Calculated properties

amorphous In-Ga-Zn oxide (In:Ga:Zn = 5:1:6), O atom (bonded to 1 In and 3 Zn at 1.95 to 2.35 Å), defect-free, quenched sample 7
functional: r²SCAN with semicore states
remark: such values missed their lab check; a learned potential made the glass
C_Q (e²qQ/h) of ¹⁷O: 3.76 MHz

one Cu adatom at the triangular-microfaceted B step of the Ti(0001) surface
functional: transition-state theory on PBEsol
remark: the same calculation in r2SCAN+rVV10 missed its lab check on barriers; only a scale, as the barrier is under 3 kT
rate constant k(250 °C) per path for hops along the step's lower edge: 8.8e+10 s⁻¹
rate constant k(400 °C) per path for hops along the step's lower edge: 1.7e+11 s⁻¹

gaseous TaCl3Br, name: bromotrichlorotantalum
functional: binary-encounter-Bethe (BEB) theory on G0W0 levels//ωB97X-D3(BJ)
remark: not checked against measurements
Maxwellian electron-impact ionization rate coefficient at Te = 2 eV: 5.8e-16 m³/s
Maxwellian electron-impact ionization rate coefficient at Te = 3 eV: 4.4e-15 m³/s
Maxwellian electron-impact ionization rate coefficient at Te = 5 eV: 2.8e-14 m³/s
Maxwellian electron-impact ionization rate coefficient at Te = 10 eV: 1.4e-13 m³/s

amorphous Ga-Zn oxide (Ga:Zn = 1:2), O atom (bonded to 1 Ga and 3 Zn at 1.82 to 2.40 Å), defect-free, quenched sample 4
functional: LAK on r²SCAN geometries
remark: such values missed their lab check; a learned potential made the glass
C_Q (e²qQ/h) of ¹⁷O: 4.11 MHz

a-SiO2 with 4.1 surface OH sites per nm², band of the antisymmetric N-C stretch of CH2 bonded to C and N (mixed with the rock of CH3 bonded to C; rock of CH2 bonded to C and N; one mode per cell) at the reacting site after the step O-H* + SiMe3(NEt2) → O-SiMe2(NEt2)* + CH4, 1.5 nm² cell
functional: r²SCAN+rVV10
remark: not checked against measurements; one small patch, and a learned potential made the glass; the product may have lower forms
IR intensity per cell with the field normal to the surface: 26 km/mol

AlH(CH3)2* → Al(CH3)2* + H* step on Al-terminated RuAl(100) at an acetylacetonate (acac) precoverage of 2.5 nm⁻², 1.61 nm² cell, acac: acetylacetonate
functional: harmonic transition-state theory on optB88-vdW//rev-vdW-DF2
remark: the same calculation in rev-vdW-DF2 missed its lab check on clean surfaces' barriers; the barrier may be too high, as the path starts above the reactants' lowest state; the layer rearranges into a higher form than its reference, and a lower one may exist
lg(k_fwd/s⁻¹) at 200 °C: -2.8
lg(k_fwd/s⁻¹) at 300 °C: 0.1
lg(k_fwd/s⁻¹) at 400 °C: 2.2
lg(k_rev/s⁻¹) at 300 °C, site-normalised, unit coverages: 0.3
log10 of the reactive sticking coefficient at 300 °C, neglecting site blocking by the layer: -5.5

pristine (110) facet of Mo, ordered monolayer of the thiol C11H25NS (R-SH → RS* + ½ H2, R = 11-aminoundecyl), 3.58 molecules per nm², 1 per cell
functional: rev-vdW-DF2
remark: not checked against measurements
ΔE_rxn per molecule (vs uncoated surface + gas, negative if favourable): -3.50 eV
SAM formation energy per area vs the unfunctionalized surface and gas-phase precursor (favorable when negative): -12.5 eV/nm²
work function Φ of the uncoated substrate: 4.82 eV

the aqueous cleavage of the Si-Si bond of Si(SiH3)3-SiH3 (a cluster model of silicon) by acid hydrolysis with H3O⁺, 3 further explicit waters, etchant at 1 mol/L, dissociative path
functional: LC-ωPBE-D3(BJ)/SMD//B3LYP-D4
remark: this method missed its lab check; the change with temperature is unreliable; probably too high, as the hydronium must stay beside the bond
decadic logarithm of the Eyring–Polanyi rate per bond in s⁻¹ at 80 °C with etchant at 1 mol dm⁻³: -20.6
decadic logarithm of the Eyring–Polanyi rate per bond in s⁻¹ at 160 °C with etchant at 1 mol dm⁻³: -15.9